- NaYP2O7 in P2_1: r2SCAN (remark: signs depend on the cell's orientation) electrooptic constant r<sub>63</sub> 0.06 pm/V, electrooptic constant r<sub>52</sub> 0.03 pm/V
- GeO<sub>2</sub> in Pna2<sub>1</sub>, no. 33: r2SCAN (remark: signs depend on the cell's orientation) electrooptic constant r<sub>33</sub> -1.44 pm/V, electrooptic constant r<sub>23</sub> 1.17 pm/V, electrooptic constant r<sub>13</sub> 1.15 pm/V, electrooptic constant r<sub>51</sub> 0.78 pm/V, electrooptic constant r<sub>42</sub> 0.46 pm/V
- BaAg2SnTeS3 in P1: r²SCAN and r²SCAN+rVV10 (remark: signs depend on the cell's orientation) electrooptic constant r<sub>53</sub> -12.8 pm/V, electrooptic constant r<sub>43</sub> -10.9 pm/V, electrooptic constant r<sub>13</sub> 8.97 pm/V, electrooptic constant r<sub>23</sub> -6.05 pm/V, electrooptic constant r<sub>33</sub> 4.49 pm/V, electrooptic constant r<sub>62</sub> -3.79 pm/V
- Lu<sub>4</sub>Ba<sub>3</sub>O<sub>9</sub> in R3, no. 146: r2SCAN (remark: signs depend on the cell's orientation) electrooptic constant r<sub>11</sub> 2.68 pm/V, electrooptic constant r<sub>33</sub> 2.44 pm/V, electrooptic constant r<sub>13</sub> 0.74 pm/V, electrooptic constant r<sub>51</sub> 0.13 pm/V, electrooptic constant r<sub>41</sub> 0.06 pm/V, electrooptic constant r<sub>22</sub> 0.02 pm/V
- ZrCa<sub>2</sub>F<sub>8</sub> in I-42m, no. 121: r2SCAN (remark: signs depend on the cell's orientation) electrooptic constant r<sub>41</sub> 0.80 pm/V, electrooptic constant r<sub>63</sub> 0.77 pm/V
- PbSrGeO<sub>4</sub> in P2<sub>1</sub>2<sub>1</sub>2<sub>1</sub>, no. 19: r2SCAN (remark: signs depend on the cell's orientation) electrooptic constant r<sub>63</sub> 1.80 pm/V, electrooptic constant r<sub>41</sub> 0.99 pm/V, electrooptic constant r<sub>52</sub> -0.45 pm/V
- GaPO<sub>2</sub>S<sub>2</sub> in C2, no. 5: r2SCAN (remark: signs depend on the cell's orientation) electrooptic constant r<sub>52</sub> 0.74 pm/V, electrooptic constant r<sub>63</sub> 0.32 pm/V
- TaCaO<sub>2</sub>N in Pmc2<sub>1</sub>, no. 26: r2SCAN (remark: signs depend on the cell's orientation) electrooptic constant r<sub>33</sub> 54.3 pm/V, electrooptic constant r<sub>23</sub> 13.8 pm/V, electrooptic constant r<sub>13</sub> 12.4 pm/V, electrooptic constant r<sub>42</sub> 8.58 pm/V, electrooptic constant r<sub>51</sub> 4.99 pm/V
- AlY<sub>3</sub>S<sub>6</sub> in Cmc2<sub>1</sub>, no. 36: r2SCAN (remark: signs depend on the cell's orientation) electrooptic constant r<sub>33</sub> 2.03 pm/V, electrooptic constant r<sub>23</sub> -1.33 pm/V, electrooptic constant r<sub>42</sub> -0.80 pm/V, electrooptic constant r<sub>13</sub> -0.80 pm/V, electrooptic constant r<sub>51</sub> -0.78 pm/V
- Zn3Al2SeS5 in R3: r2SCAN (remark: signs depend on the cell's orientation) electrooptic constant r<sub>51</sub> 0.90 pm/V, electrooptic constant r<sub>13</sub> 0.76 pm/V, electrooptic constant r<sub>11</sub> 0.64 pm/V, electrooptic constant r<sub>33</sub> -0.64 pm/V, electrooptic constant r<sub>41</sub> 0.12 pm/V, electrooptic constant r<sub>22</sub> -0.04 pm/V
- WZrMgO<sub>6</sub> in P4<sub>2</sub>nm, no. 102: r2SCAN (remark: signs depend on the cell's orientation) electrooptic constant r<sub>33</sub> -8.56 pm/V, electrooptic constant r<sub>51</sub> 2.28 pm/V, electrooptic constant r<sub>13</sub> 2.10 pm/V
- Ta<sub>3</sub>SBr<sub>7</sub> in Cm, no. 8: r²SCAN and r²SCAN+rVV10 (remark: signs depend on the cell's orientation) electrooptic constant r<sub>33</sub> -13.4 pm/V, electrooptic constant r<sub>51</sub> 2.84 pm/V, electrooptic constant r<sub>13</sub> 2.01 pm/V, electrooptic constant r<sub>31</sub> 1.79 pm/V, electrooptic constant r<sub>11</sub> 1.43 pm/V, electrooptic constant r<sub>42</sub> 1.24 pm/V